Within AM05, Zr2GaSb3 (space group P-4m2) is found to have a density of states within about 0.2 eV of the Fermi level of 0.376 states/eV per atom. ZrAuCuAl (space group F4̄3m) was studied in MACE-MPA-0 (machine-learned potential), where its shear modulus (Hill average) equals 34.39 GPa, its Young's modulus (Hill average) equals 94.85 GPa, its elastic constant C11 equals 159.2 GPa, its elastic constant C12 equals 116.4 GPa, its elastic constant C44 equals 47.25 GPa and its Poisson's ratio (Hill average) equals 0.379. HfCoPt₂ (space group P4/mmm) was studied in HSE06, where its calculated band gap equals 0.00 eV. Within r2SCAN+D4+SOC, InAl3P2Sb2 (space group R3m) (+1.5% biaxial strain in the (0001) plane, other dimensions held) is found to have an energy relative to the unstrained cell of 5.641 meV/atom and a mean in-plane stress, positive in tension of 2.256 GPa. Within G0W0+BSE, AlBN2 (space group Pc) (+0.5% uniaxial strain along [001]) is found to have a refractive index at 589 nm with excitons of 2.227. Within HSE06, BaSrCuAs₂ (space group Cmc2₁) (sheared by +1.5% between the [001] and [010] axes) is found to have a calculated band gap of 0.00 eV. Within HSE06, Sc₂SbSe (space group P4/mmm) is found to have a density of states within about 0.2 eV of the Fermi level of 0.367 states/eV per atom and a mean Fermi velocity of 6.724 10⁵ m/s. TaAu (space group P4/nmm) (+1.2% [100] uniaxial strain) was studied in PET-OMAD-S (machine-learned potential), where its energy relative to the unstrained cell equals 1.196 meV/atom and its uniaxial stress, positive in tension equals 1.803 GPa. Within r²SCAN, MgAg₂SiSe₄ (space group I4̄2m) (-3% [001] uniaxial strain) (remark: without LO-TO splitting) is found to have a highest zone-center phonon frequency of 406 cm⁻¹. Within PBEsol, KTlSn₂Br₆ (space group R3) is found to have a mean electron effective mass of 0.44 electron masses. LaNbAl₄ (space group F4̄3m) (using the ScNbAl₄ cell parameters) was studied in HSE06 (remark: without LO-TO splitting), where its highest zone-center phonon frequency equals 519 cm⁻¹. When KNaO (P4/nmm) is measured, a = 4.002, c = 6.214 Å (anti-PbFCl). KNaO (space group P4/nmm) was studied in r²SCAN, where its lattice constant a equals 3.966 Å, its lattice constant c equals 6.175 Å, its density equals 2.669 g/cm³, its mean distance to the nearest neighbour equals 2.454 Å and its mean distance from Na to its 4 nearest neighbours equals 2.357 Å. Cs4Na2Li2TeSe3 (space group Fmm2) was studied in PBEsol, where its formation energy equals -1.11 eV per atom. ordered Sn₂.₅Si₀.₅N₄ (space group Pm) was studied in PBEsol, where its highest zone-centre vibration of the computed cell equals 890.6 cm⁻¹. GaAlS₂Se (space group Cm) ((100) in-plane biaxial strain of +1%) was studied in PBEsol, where its lowest optical phonon at the zone centre (negative if imaginary) equals 83.97 cm⁻¹, its mean electronic relative permittivity equals 6.049 and its long-wavelength refractive index (mean over directions) equals 2.459. BaSi (space group Cmcm) was studied in LAK, where its density of states within about 0.2 eV of the Fermi level equals 0.195 states/eV per atom.